DFT results

r2SCAN run on cubic BaPt4Ge12 (Im-3, no. 204), point defect Al_Pt, 1 in 8 finished: mean density of states in a window of roughly ±0.4 eV centred on E_F = 0.448 states/eV per atom
HSE06+D3(BJ) run on rhombohedral InSb3SeTe5 (R3m, no. 160), point defect Hg_In, 1 in 4 finished: mean density of states in a window of roughly ±0.4 eV centred on E_F = 0.186 states/eV per atom